Simulation summary

compound	symmetry	system	theory	longest Li bond length in the first coordination shell [Å]
MgIn<sub>7</sub>La<sub>4</sub>Pt<sub>2</sub>Li<sub>2</sub>	P1	-	r2SCAN	3.377
LiCdI<sub>3</sub>	C2/m	+0.8% strain applied along the [100] axis	HSE06+D3	3.082
LiTaS<sub>3</sub>	Pnma	(010) biaxial strain, ε = +2%	r2SCAN	2.606